{"compound": "Cl substituting for Si at the coincidence interface of C54 TiSi2(001) with Ru(0001)", "system": "one solute atom every 0.79 nm², ruthenium strained 2% and 1.4% to fit a 1:3 ratio of surface cells at 29.9° rotation, in the setting with a shortest and c longest", "method": "PBEsol", "remark": "not checked against measurements; an idealized interface, with no sites tried inside the Ru", "E_seg at the most stable segregation site, relative to a substitutional site in bulk TiSi2 (negative if bound) [eV]": -0.24}
{"compound": "S substituting for Si at the (131) twin boundary in C54 TiSi2", "system": "substituting for Si 2.7 Å from the boundary plane, one solute atom per 0.73 nm², with a the shortest axis and c the longest", "method": "r²SCAN", "remark": "not checked against measurements", "energy of the segregated solute minus that of the solute on a substitutional site in bulk TiSi2 [eV]": 0.17}
{"compound": "Cl substituting for Ti at the metastable form of the coincidence interface of C54 TiSi2(001) with N-terminated wurtzite AlN(000-1)", "system": "solute coverage of one atom per 0.79 nm², surface unit cells matched 4:9, relative rotation 0.1°, 2.5% and 1.9% strain on AlN, a < b < c setting", "method": "RPBE", "remark": "not checked against measurements; an idealized interface, with no sites tried inside the AlN; the clean interface may be only metastable", "E_seg at the most stable segregation site, relative to a substitutional site in bulk TiSi2 (negative if bound) [eV]": -4.09}
{"compound": "Al substituting for Ti at the coincidence interface of C54 TiSi2(001) with Si-terminated 3C-SiC(111)", "system": "substituting for Ti 3.4 Å from the interface plane, one solute atom per 0.59 nm², matched at 3:7 surface cells, rotated by 10.7°, SiC strained by 1.6% and 1%, with a the shortest axis and c the longest", "method": "r²SCAN", "remark": "not checked against measurements; an idealized interface, with no sites tried inside the SiC", "energy of the segregated solute minus that of the solute on a substitutional site in bulk TiSi2 [eV]": -0.81}
{"compound": "Cl substituting for Si at the coherent interface of C54 TiSi2(001) with O-terminated α-quartz SiO2(0001)", "system": "substituting for Si 0.2 Å from the interface plane, one solute atom per 0.59 nm², matched at 1:1 surface cells, rotated by 0.1°, SiO2 strained by -2.9% and -3.4%, with a the shortest axis and c the longest", "method": "r²SCAN", "remark": "not checked against measurements; an idealized interface, with no sites tried inside the SiO2; the solute relaxes over 1 Å off that site", "energy of the segregated solute minus that of the solute on a substitutional site in bulk TiSi2 [eV]": -1.12}
{"compound": "Ti substituting for Si at the coincidence interface of C54 TiSi2(001) with Ti-terminated TiN(111)", "system": "substituting on the most compressed Si site, one antisite atom per 1.38 nm², matched at 7:19 surface cells, rotated by 4.2°, TiN strained by -3.1% and -3.6%, with a the shortest axis and c the longest", "method": "r²SCAN", "remark": "not checked against measurements; an idealized interface, with no sites tried inside the TiN; a lower, rearranged form isn't counted; may not be fully relaxed; the host has moments that may be an artifact; the interface was relaxed in a higher electronic state", "energy of the segregated solute minus that of the solute on a substitutional site in bulk TiSi2 [eV]": -0.36}
{"compound": "B substituting for Si at the coincidence interface of C54 TiSi2(001) with Ta-terminated WC-type TaN(0001)", "system": "substituting for Si 1.8 Å from the interface plane, one solute atom per 1.38 nm², matched at 7:19 surface cells, rotated by 4.2°, TaN strained by -1.2% and -1.8%, with a the shortest axis and c the longest", "method": "r²SCAN", "remark": "not checked against measurements; an idealized interface, with no sites tried inside the TaN; the host has moments that may be an artifact; the solute relaxes over 1 Å off that site", "energy of the segregated solute minus that of the solute on a substitutional site in bulk TiSi2 [eV]": -0.87}